First-principles data

formula & space group & system & theory & result \\
\hline
ScHfCoZn & No. 99 & Zr at the Hf position, doped with 25% zirconium & rev-vdW-DF2 & density of states within about 0.4 eV of the Fermi level 0.790 states/eV per atom; spin polarisation near the Fermi level -2.38 % \\
Sc2TeSe & P-6m2 & neutral C interstitial, 48-atom cell & PBEsol & density of states within about 0.4 eV of the Fermi level 0.672 states/eV per atom \\